Simulation summary

We ran LDA on a rutile cell of 8 TiO2 formula units with 2 Ti replaced with Sc and 1 O atom removed (lowest arrangement found, (110) film clamped to the lattice of IrO2, space group Imm2, the ideal rutile cell's axes a ≤ b, single domain at 0 K and fixed strain) (remark: the same calculation in r2SCAN+rVV10 missed its lab check; for one orientation of the dopants; undoped rutile TiO2 comes out much too soft) and found that its lowest principal value of the static dielectric constant κ is 21.3, its intermediate principal value of the static permittivity tensor is 42.9 and its max. principal static k-value is 56.8.